Simulation summary

Formula  Symmetry  System  Method  Cell volume per atom [Å3/atom]
Cd2SeTe  R3m, #160  (0001) in-plane biaxial strain of +2%  PBE+D3(BJ)  33
WMoSe2Te2  P-6m2, #187  uniaxial strain ∥ [1-100]: +0.75%  rVV10  24
SnWO5  Pm, #6  (001) in-plane biaxial strain of +0.8%  DFT-r2SCAN  14
Cr2MoO9  Cmmm  -  PW91  14